DFT results

Within HSE06+BSE, MgBr2 (magnesium dibromide) (space group No. 122) (at the lattice parameters of MgCl2) is found to have a BSE refractive index at 589 nm of 1.936. HfPtSi (space group No. 216) (at p = 2.5 GPa) was studied in HSE06+BSE, where its BSE refractive index at 589 nm equals 4.476.